Computed values

near-interfacial O_i defect in an a-Al2O3/a-SiO2 stack (0.9 Å into the amorphous Al2O3 from interface 2, bonded to 4 Al at charge +2, bonded to 4 Al at charge -2) was studied in HISS (remark: one site in one model; a metastable level in HSE06; the defect moves or rebonds away from this site; a charge may be bound only by the small cell; the same calculation in HSE06 missed its lab check), where its transition level above valence band of amorphous Al2O3 (0/-1) equals 2.42 eV and its transition level above valence band of amorphous Al2O3 (-1/-2) equals 1.63 eV.